HSE06 run on low quartz (SiO₂), Mg_{Si}–Liᵢ center (remark: the host may rearrange around Li_i(-1)) finished: pair binding energy for Fermi energy at the conduction band edge (positive means attraction) = 0.71 eV
r²SCAN run on Mn0.25Zn0.75Pd in P4/mmm, random alloy finished: cell volume per atom = 14.2 Å^3/atom
r²SCAN run on Tb₂RuB₆ in Pbam, No. 55, (041) slab, B-terminated, with 2 B beneath finished: WF = 3.72 eV
r²SCAN run on Sc₃IrGa₃Si₂ in P6̄2m, No. 189, (101̄1) slab, Ga-terminated, with Sc beneath finished: WF = 3.69 eV
r2SCAN+rVV10 run on Sc(NH₃)Br₃ in P1̄, No. 2, (011) slab, terminated by 2 H, with Br beneath finished: surface energy σ = 0.18 J/m^2
HSE06 run on Ga₀.₉₂₃B₀.₀₇₇P in F4̄3m, No. 216, random substitutional alloy finished: calculated band-gap energy = 2.16 eV
r²SCAN run on InSbS₄ in Imma, No. 74, (101) slab, terminated by a half layer of Sb, with 3 S beneath, from the bulk band edges finished: electron affinity = 5.54 eV
r2SCAN with HSE06 band edges run on Ag2ZnSiS4 in Pmn21, Zn vacancy, in the growth that favours it most finished: formation energy with the Fermi level at midgap = 0.21 eV
r2SCAN with HSE06 band edges run on ZrGeO₄ in I4₁/a, No. 88, Al_{Ge} center (remark: further charges may be stable) finished: (0/−1) acceptor level above the valence band = 1.05 eV, (0/−1) acceptor level below the conduction band = 4.72 eV
r²SCAN run on Ba₂CaWO₆ in I4/m, No. 87, (110) slab, O-terminated, with CaWO₂ beneath and, on the other side, O-terminated, with 2 Ba beneath finished: surface energy γ̄ (mean of top and bottom surfaces) = 1.04 J/m^2, occupied surface-state level above the bulk VBM = 0.69 eV, mean surface stress (fxx + fyy)/2 (tension positive) = 1.0 N/m
r2SCAN+U run on SrFe3O(PO4)3 in P21/m, (10-1) surface, ending in SrO over P finished: occupied surface-state level above the bulk VBM = 0.69 eV, azimuthally averaged tensile surface stress = 1.8 N/m
r2SCAN with HSE06 band edges run on Zn2SnO4 in P4122, interstitial H, in the growth that favours it most finished: defect formation energy at the valence band maximum (q = +1) = -1.67 eV, defect formation energy at the valence band maximum (q = 0) = 1.56 eV
HSE06 run on NaYRuH6 in F-43m, Mg on Y's site finished: (+3/+2) triple donor level above the valence band = 0.17 eV, (+3/+2) triple donor level below the conduction band = 3.78 eV, (+2/+1) double donor level above the valence band = 0.61 eV, (+2/+1) double donor level below the conduction band = 3.34 eV, (+1/−1) transition level above the valence band = 1.37 eV, (+1/−1) transition level below the conduction band = 2.58 eV
r2SCAN+rVV10 run on β-GaSe in P63/mmc, self-trapped electron (remark: no self-trapped carrier was found) finished: self-trapping energy EST = 0.00 eV
HSE06 run on Na₂Pt(OH)₆ in P3̄, No. 147 finished: calculated monolayer band gap = 5.02 eV
r2SCAN with HSE06 band edges run on smithsonite (ZnCO₃) in R3̄c, No. 167, Al_{Zn} center, at the allowed chemical potentials that minimize its formation energy (remark: further charges may be stable) finished: formation energy with the Fermi level at midgap = 0.42 eV